Computed values

crystal, symmetry, method, result
ZrNi4Sn, F-43m, DFT (r2SCAN), nearest neighbours (Ni–Ni) 2.43 Å; nearest neighbours (Ni–Sn) 2.85 Å; nearest neighbours (Zr–Ni) 2.85 Å
Ba2AgAuAs2, P-6m2, r2SCAN+rVV10, nearest neighbours (Ag–As) 2.64 Å; nearest neighbours (Au–As) 2.64 Å; nearest neighbours (Ba–Au) 3.46 Å
CdPuO4(OH)2, P1, DFT (r2SCAN), nearest neighbours (O–H) 0.97 Å; nearest neighbours (Pu–O) 1.82 Å; nearest neighbours (Cd–O) 2.13 Å
NaTeBr4, Cccm, r2SCAN+rVV10, nearest neighbours (Te–Br) 2.71 Å; nearest neighbours (Na–Br) 2.90 Å
PbYCuO3, Cmcm, DFT (r2SCAN), nearest neighbours (Cu–O) 1.82 Å; nearest neighbours (Y–O) 2.26 Å; nearest neighbours (Pb–O) 2.32 Å
Mg5Zn, Pmma, DFT (r2SCAN), nearest neighbours (Mg–Zn) 2.84 Å
SrOsO5, Cc, DFT (r2SCAN), nearest neighbours (Os–O) 1.76 Å; nearest neighbours (Sr–O) 2.54 Å
NaMnCl4, C2/c, r2SCAN+U+rVV10, nearest neighbours (Mn–Cl) 2.29 Å; nearest neighbours (Na–Cl) 2.74 Å
ZnMnWO6, P42nm, r2SCAN+U, nearest neighbours (Mn–O) 1.89 Å; nearest neighbours (W–O) 1.89 Å; nearest neighbours (Zn–O) 2.04 Å
La6CO2N3, C2/m, DFT (r2SCAN), nearest neighbours (La–N) 2.60 Å; nearest neighbours (La–C) 2.65 Å; nearest neighbours (La–O) 2.65 Å
LiRu3O8, P21/c, DFT (r2SCAN), nearest neighbours (Ru–O) 1.86 Å; nearest neighbours (Li–O) 2.05 Å
ferric phosphate, I-4, r2SCAN+U, nearest neighbours (P–O) 1.53 Å; nearest neighbours (Fe–O) 1.87 Å
TiVB, Cmcm, DFT (r2SCAN), nearest neighbours (B–B) 1.79 Å; nearest neighbours (Ti–B) 2.35 Å; nearest neighbours (V–B) 2.46 Å
Fr6Cl5, C2/m, r2SCAN+rVV10, nearest neighbours (Fr–Cl) 3.52 Å
double perovskite La2FeCrO6, P21/c, r2SCAN+U, nearest neighbours (Cr–O) 1.98 Å; nearest neighbours (Fe–O) 2.02 Å; nearest neighbours (La–O) 2.41 Å
C9H9NO2S, P-1, r2SCAN+rVV10, nearest neighbours (C–H) 1.08 Å; nearest neighbours (C–N) 1.15 Å; nearest neighbours (C–C) 1.39 Å; nearest neighbours (O–S) 1.45 Å
LaRuAl, Pnma, DFT (r2SCAN), nearest neighbours (Ru–Al) 2.60 Å; nearest neighbours (La–Ru) 2.96 Å
Zr2CoP2, P63/mmc, DFT (r2SCAN), nearest neighbours (Co–P) 2.21 Å; nearest neighbours (Zr–P) 2.63 Å
RbK2AgBr5, Cmc21, r2SCAN+rVV10, nearest neighbours (Ag–Br) 2.62 Å; nearest neighbours (K–Br) 3.24 Å; nearest neighbours (Rb–Br) 3.36 Å
BiPoI, P3m1, r2SCAN+rVV10, nearest neighbours (Bi–Po) 3.11 Å; nearest neighbours (Bi–I) 3.31 Å
Na2ZrGeS5, Cmc21, DFT (r2SCAN), nearest neighbours (Ge–S) 2.12 Å; nearest neighbours (Zr–S) 2.34 Å; nearest neighbours (Na–S) 2.81 Å
ZrPd15Bi4, P4/mmm, DFT (r2SCAN), nearest neighbours (Pd–Pd) 2.80 Å; nearest neighbours (Zr–Pd) 2.80 Å; nearest neighbours (Pd–Bi) 2.88 Å
Ni2N, P4/mmm, DFT (r2SCAN), nearest neighbours (Ni–N) 1.81 Å
Gd2Re2C3, C2/m, DFT (r2SCAN), nearest neighbours (Re–C) 1.99 Å; nearest neighbours (Gd–C) 2.44 Å